## Bi2O2Se [I4/mmm], Ge substituting for Bi, 1 in 10
SevenNet-0 (machine-learned potential) results
substitutional energy: 0.24 eV